Simulation summary

Compound, Space group, System, Theory, Remark, Result
"InGaZnO4 (amorphous, bare surface)", -, "surface Zn atom (bonded to 3 O, and to Cl of the adsorbate; 1.7 Å below the adsorbate-free surface's top heavy atom) beside reacted SiHCl3 (split into Cl2HSi (on O and Zn) and Cl (on Ga)), coverage 0.86 per nm²", HSE06 ΔSCF on r²SCAN+rVV10 geometries, "its lab check passed, but had no case like this; one small patch, and a learned potential made the glass; other products may be lower", core-level Zn 2p3/2 binding-energy shift (relative to the substrate's own line) 0.48 eV
"Ru(0001), with a quarter layer of O in hcp hollows (2×2)", -, "reaction MoO2Cl2 → MoO2Cl* + Cl*, 1.01 nm² cell", RPBE//r²SCAN+rVV10, not checked against measurements, "reaction energy (from the separated reactants to the adsorbed products, with the surface annealed) -1.06 eV"
CO adsorbed on the Al-terminated RuAl(100) surface, -, -, RPBE//rev-vdW-DF2, the same calculation in rev-vdW-DF2 missed its lab check on binding energies, harmonic free energy of adsorption at 10 Pa (200 °C) 0.51 eV; harmonic free energy of adsorption at 10 Pa (300 °C) 0.72 eV; harmonic free energy of adsorption at 10 Pa (400 °C) 0.94 eV
Zr-substituted polar orthorhombic HfO2 (50% of cation sites) with plane-by-plane dopant filling of adjacent cation planes normal to the Pca2_1 c axis, -, "stress-free, Hf16Zr16O64 cell", r²SCAN+rVV10, -, mean Bader charge of Zr 2.69 e; mean Bader charge of Hf 2.73 e; mean Bader charge of O -1.36 e
fluorine-passivated wurtzite ZnO(10-10) with 11.9 fluorine atoms per nm², -, "reaction ZnI* + F* + SiI4(g) → ZnI2* + SiFI3(g) at a top Zn atom (originally bonded to 4 F and 1 O), 1.34 nm² cell", r²SCAN+rVV10, "not checked against measurements; a state may be metastable; the surface is metastable, as it has a lower form", reaction energy of the ligand's uptake -1.40 eV
"vacancy-compensated Al-doped ZrO2 in the antipolar Pbca structure, 6.25% Al on cation sites, 1.56% V_O on O sites", -, "clamped to the polar phase's (111) plane at 0% biaxial strain, in its own lowest orientation, one quasi-random Zr30Al2O63 cell", DFT (PBEsol), not checked against measurements, energy relative to the polar Pca21 film 9.7 meV per formula unit
iridium, #225, "free-standing (100) nanofilm (thickness 1.16 nm), 6 atomic layers, 300 K, current along [011]", PBEsol on rescaled r²SCAN geometries, not checked against measurements, ballistic conductance per width 25.8 G₀/nm; ballistic conductance per cross-sectional area 1.74 ×10¹⁵ S/m²; ratio to the bulk's ballistic conductance per area 0.850; ratio to the bulk's conductivity (at the same constant relaxation time) 0.682
gas-phase reaction CH3CH2OH + Si(OCH3)(OSiH3)3 → Si(OH)(OSiH3)3 + CH3CH2OCH3, -, second reactant: a molecular model of a methoxy group; surface modeled: silica, transition-state theory with Eckart tunneling on ωB97M-V//ωB97X-D3(BJ), not checked against measurements, "log10 of the rate constant in cm³ molecule⁻¹ s⁻¹ (100 °C, high-pressure limit) -53.5; log10 of the rate constant in cm³ molecule⁻¹ s⁻¹ (200 °C, high-pressure limit) -45.5; log10 of the rate constant in cm³ molecule⁻¹ s⁻¹ (300 °C, high-pressure limit) -40.2; log10 of the rate constant in cm³ molecule⁻¹ s⁻¹ (400 °C, high-pressure limit) -36.5"
wurtzite AlN with B on 4.17% of the cation sites and Y on 4.17% of the cation sites, -, "stress-free, one quasi-random Al44B2Y2N48 cell", r²SCAN+rVV10, -, effective coordination number of N 3.8; mean bond length of N 1.878 Å
"SiO2 (amorphous, 4.1 surface OH per nm²)", -, "C atom (bonded to H, C and N; one of 2 alike) of intact adsorbed 1,3-dimethylimidazol-2-ylidene, coverage 0.69 per nm²", r²SCAN on r²SCAN+rVV10 geometries, "one small patch, and a learned potential made the glass; the surface is metastable, as it has a lower form; at best metastable, as a reacted form is lower", "Bader charge of C (ground state) 0.39 e; Bader charge of C (with the core hole, counting its charge) -0.78 e; adsorbate's gain of Bader electrons with the core hole (which overstates the charge transfer) 0.11"
osmium, #194, "vacancy-trapped oxygen, vacancies in equilibrium, under 1 bar each of H2O and H2, if no compound forms", r2SCAN meta-GGA, not checked against measurements, log10 of the solubility in O atoms per host atom (100 °C) -64.7; log10 of the solubility in O atoms per host atom (400 °C) -36.8; log10 of the solubility in O atoms per host atom (800 °C) -23.6
gas-phase reaction MoCl2(NH2)3 → MoCl(NH2)3 + Cl, -, -, a collision-limit estimate on r²SCAN-D4//PBE0-D3(BJ), not checked against measurements; a ground state's spin is unsure, log10 of an upper bound on the high-pressure rate constant in s⁻¹ (200 °C) -20.2; log10 of an upper bound on the high-pressure rate constant in s⁻¹ (300 °C) -13.5; log10 of an upper bound on the high-pressure rate constant in s⁻¹ (400 °C) -8.8
elementary step CO2* + * → CO* + O* on TaSi2(10-12) with Si termination, -, -, rev-vdW-DF2, -, O-C distance in the transition state (breaking bond) 1.89 Å; magnitude of the transition state's imaginary frequency (rigid slab) 207 cm-1; net Bader charge on the adsorbate in the transition state -1.52 e; zero-point correction to the forward barrier -0.06 eV
polar Pca2₁ phase of HfO2 with 6.25 cat.% B and compensating vacancies on 1.56% of O sites, -, "stress-free, one quasi-random Hf30B2O63 cell, single domain, axis 1 the long one and 3 along the polarization as counted from fluorite", r²SCAN+rVV10, not checked against measurements, elastic constant C11 356 GPa; elastic constant C22 376 GPa; elastic constant C33 384 GPa; elastic constant C23 125 GPa; elastic constant C13 116 GPa; elastic constant C12 137 GPa
a-Al2O3 with an OH site density of 7.2 sites/nm², -, "reaction [C6H4N3]* + MoO2Cl2 → Cl* + [C6H4N3]MoO2Cl at a full inhibitor layer of benzotriazole (bound by benzotriazole + OH* → C6H4N3* + H2O; 3.6 per nm²), less one molecule per cell,, 1.11 nm² cell, gas at 10 Pa", transition-state theory on optB88-vdW//r²SCAN+rVV10, "not checked against measurements; from a constrained structure, not a true saddle; one patch of a glass that a learned potential made; the slab has a lower form; with estimated vibrations", "log10 of the net rate per site in s⁻¹, ignoring competing reactions (250 °C) -6.0; log10 of the net rate per site in s⁻¹, ignoring competing reactions (400 °C) -4.9; log10 of the net rate per site in s⁻¹, ignoring competing reactions (550 °C) -4.2"
clean Mo(110) surface, -, "reaction MoCp2H2 → MoH(C5H5)2* + H* (MoCp2H2 = bis(cyclopentadienyl)dihydridomolybdenum) at a full inhibitor layer of acetic acid (bound by AcOH → C2H3O* + O* + ½ H2; 3.9 per nm²), 1.54 nm² cell, gas at 10 Pa", transition-state theory on optB88-vdW//r²SCAN+rVV10, not checked against measurements; a higher saddle may lie on the way; a spectator ligand has slipped on or left its metal; assumes that the H is carried off; with estimated vibrations, "log10 of the net rate per site in s⁻¹, ignoring competing reactions (150 °C) 1.6; log10 of the net rate per site in s⁻¹, ignoring competing reactions (250 °C) 1.0; log10 of the net rate per site in s⁻¹, ignoring competing reactions (350 °C) 0.6"
the reaction Rh(hfac)(CO)* → Rh(hfac)* + CO* on Rh(111), -, hfac: hexafluoroacetylacetonate, rev-vdW-DF2, this method missed its lab check, activation barrier from the adsorbed reactant 0.46 eV
gas-phase reaction ZnMe(nBu) → ZnMe + nBu, -, -, a collision-limit estimate on PBE0-D3(BJ), not checked against measurements, log10 of an upper bound on the high-pressure rate constant in s⁻¹ (200 °C) -11.5; log10 of an upper bound on the high-pressure rate constant in s⁻¹ (300 °C) -6.3; log10 of an upper bound on the high-pressure rate constant in s⁻¹ (400 °C) -2.6
gaseous WF6(OMe2), -, -, PBE0-D3(BJ), -, W-F distance (centre to ligand) 1.835 Å; W-O distance (centre to ligand) 3.672 Å; intrinsic atomic orbital charge on the central W 2.49 e; Bader charge on the central W 3.57 e
W in place of one Si atom 2.3 Å below the Mo/Si-terminated tetragonal MoSi2(110) surface, -, -, rev-vdW-DF2, -, height of W above the clean surface's top atoms -2.01 Å; displacement of W from the lattice site 0.25 Å; distance from W to the nearest Mo 2.44 Å; distance from W to the nearest Si 2.64 Å; Bader charge of W 0.28 e; largest displacement of a host atom 0.29 Å
elementary step Ta(CH3)3Cl2* + * → Ta(CH3)3Cl* + Cl* on Al3Ta(110) with Al termination, -, -, harmonic transition-state theory on r²SCAN+rVV10//rev-vdW-DF2, "the same calculation in rev-vdW-DF2 missed its lab check on barriers; an adsorbed state has a lower form, perhaps behind a barrier", log10 of the forward rate constant in s⁻¹ (200 °C) 8.2; log10 of the forward rate constant in s⁻¹ (300 °C) 8.8; log10 of the forward rate constant in s⁻¹ (400 °C) 9.3
product complex for the gas-phase ligand-exchange reaction AlF3 + BCl3 → AlClF2 + BCl2F, -, singlet, ωB97X-D3(BJ), -, entropy at 298 K and 1 bar relative to the separated reactants -147.9 J/(mol K); Al-Cl distance (additional bond between the two reactants) 2.21 Å; Al-Cl Mayer bond order (additional bond between the two reactants) 0.79; F-B distance (additional bond between the two reactants) 1.50 Å; F-B Mayer bond order (additional bond between the two reactants) 0.69; total Hirshfeld charge on the first reactant's atoms 0.04 e
dipolar dissociation (DD) channel e⁻ + NiHI → I⁻ + [NiH]⁺ + e⁻ (gas phase), -, -, CCSD(T)//ωB97X-D3(BJ), not checked against measurements, thermochemical threshold energy at 0 K 7.79 eV
N in place of O near the interface of amorphous SiO2 atop amorphous InGaZnO4 in model 2, -, 1.5 Å into the amorphous InGaZnO4 from interface 1, HISS, one site in one model; a metastable level in HSE06; an unsure charge correction; the same calculation in HSE06 missed its lab check, transition level above valence band of amorphous InGaZnO4 (+3/+2) 1.62 eV
reaction of aqueous HF2⁻ with Si(OSiH3)3-H (a cluster model of the native oxide on silicon) that breaks the Si-H bond, -, "3 further explicit waters, etchant at 1 mol/L, associative path", ωB97M-V/SMD//B3LYP-D4, this method missed its lab check, electronic energy of the product complex relative to the separated reactants -137.4 kJ/mol
"amorphous multicomponent oxide with In, Ga and Zn cations in a mole ratio of 2:1:1", -, "11 O atoms (those within 4 Å of the defect) at interstitial H (charge -1; as H on metal; nearest metals Ga at 1.8 Å, In at 2.1 Å, Zn at 2.6 Å, Zn at 2.7 Å and In at 3.0 Å)", r2SCAN meta-GGA, "not checked against measurements; a learned potential made the glass; usually not the lowest form at this charge; without the cell's charged background, about 0.2 eV higher per unit of positive charge", mean initial-state O 1s binding-energy shift (relative to the same atoms without the defect) -0.12 eV
"H-covered Si(001)-2×1, strained by −3.0% in its plane", -, "reaction GeH4(g) + H* → GeH3* + H2(g) (exchange with a surface group; the two bonds swap partners) at a surface Si atom, 2.22 nm² cell", r²SCAN+rVV10, not checked against measurements, "adsorption energy before reaction (negative if bound) -0.16 eV; reaction energy (from the separated reactants to the separated products) -0.29 eV; reaction energy (from the separated reactants to the adsorbed products, before desorption) -0.33 eV; desorption energy of the gaseous product 0.04 eV"
platinum, #225, "suspended 0.86 nm diameter [100]-oriented nanowire, 15 atoms per repeat", r²SCAN on rescaled PBEsol geometries, this method missed its lab check on elements' work functions, work function 5.33 eV
3C-SiC, F-43m, "O on C's site, charge +2, no free-carrier scattering, 1e20 defects/cm³, 300 K, relaxation-time approximation", PBEsol (partly with r²SCAN force constants) + T-matrix and Boltzmann transport, the same calculation in r2SCAN missed its lab check on dopants that give free carriers; the defect's scattering is probably a little low; may not be converged in the phonon mesh, phonon frequency (below which 50% of the heat is carried) 3.6 THz; phonon mean free path (below which 50% of the heat is carried) 940 nm
"Al(C2H5)3* → Al(C2H5)2* + C2H5* on acac-precovered, Al-terminated θ-CuAl2(001) (2.2 acac/nm²)", -, "1.83 nm² cell, acac: acetylacetonate", optB88-vdW//rev-vdW-DF2, "the same calculation in rev-vdW-DF2 missed its lab check on clean surfaces' barriers; the layer has a lower arrangement that the search missed; the surface itself rearranges; the layer rearranges into a higher form than its reference, and a lower one may exist; only an estimate, as no saddle converged; it binds differently on the clean surface; the clean surface's cell may differ in width", "energy of the transition state less that on the clean surface, both relative to the gas 0.44 eV"
isolated slab with 5 metal-atom layers built from bulk P21/c HfO2 in the (-111) orientation, -, with 6 H2O taken up on each face per 44 Å² cell, one-shot HSE06 on r²SCAN+rVV10 orbitals and geometries, not checked against measurements; some molecules are loosely bound and turn easily; sensitive to the arrangement of H, "change in ionisation energy from the bare film (from the bulk band edge, mean of both faces) -1.56 eV"
nickel, #225, "Ni-site Y impurity at the edge dislocation (b = 1/2⟨110⟩), Burgers vector 1/2⟨110⟩, line along ⟨112⟩, glide plane (111), one defect per 8.7 Å of line", r²SCAN on RPBE geometries, this method missed its lab check, binding energy to the dislocation (positive if they attract) 1.81 eV